DFT results

We ran r²SCAN on a neutral B monovacancy in Ag2 B1 Ba1 Se4 (I-42m) (cell size N_atoms = 32) and found that its mean outward shift of the defect site's first shell of neighbours is -0.038 Å and its largest shift of a host atom is 0.094 Å. When As substituting for S (next to 3 Cd and 1 Mg) in Cd1 Mg1 S1 Se1 (Pm) (1/8 substitution) is calculated with HSE06, the calculated widest gap near the Fermi level is 2.185 eV and the calculated gap between filled and empty levels is 0.000 eV. When a (010)-oriented surface of S2 Sn1 Sr1 (P21/m) (10.4-Å-thick slab) is calculated with PET-OMat-S (machine-learned potential), the surface energy is 0.54 J/m². We ran HSE06 on Sn substituting for Cu in orthorhombic copper metagermanate (Pmma) (1/6 substitution) (remark: not the ground state; doubtful: it includes the strain energy of another functional's geometry) and found that its substitution energy is 2.00 eV. When a neutral Al-on-Ag antisite (next to 12 Ag) in Ag7Al (C2/m) (32-atom cell, Ag-rich) is calculated with GGA-PBEsol (remark: doubtful), the defect formation energy is -0.09 eV. When the (100) surface of SrIrBN (P4/nmm) (5.6 Å film) is calculated with HSE06, the calculated band gap is 0.00 eV. We ran r²SCAN on the (001) surface of NaRhF6 (Fm-3m) (12.5 Å film) and found that its surface energy is 0.05 J/m². When a (010)-oriented surface of Cd3 S2 Se1 (Cc) (3.6-Å-thick slab) is calculated with r²SCAN, the surface energy is 0.32 J/m².